Simulation summary

Calculations on the (110) face of MnFePtNi3 in P4mm, #99 (7.4 Å film) with DFT (PBEsol) yield a near-Fermi-level density of states (DOS, window half-width ≈ 0.2 eV) of 1.080 states/eV per atom, a near-EF spin polarization of -36.66 % and a maximum site-projected spin moment of 3.884 Bohr magnetons.
With HSE06 hybrid DFT, we obtain for the (101) surface of Hf2PdH2 in I4/mmm (9.2 Å film) a work function of 3.64 eV.
With r2SCAN meta-GGA, we obtain for a neutral missing hafnium atom (4-fold site) in a sheet of Hf2S3Te (36-atom cell, from the pure elements) a defect formation enthalpy ΔHf of 6.42 eV.
Calculations on an antimony dopant on a zinc site (site 1 of 3) in CdHgZn6Se8 in P-42m, #111 (16.7% Sb) with HISS yield a calculated widest band gap in the vicinity of the Fermi level of 1.311 eV, a calculated E_gap (HOMO-LUMO) of 0.000 eV, a total magnetic moment per cell of 1 Bohr magnetons and a maximum site-projected spin moment of 0.364 Bohr magnetons.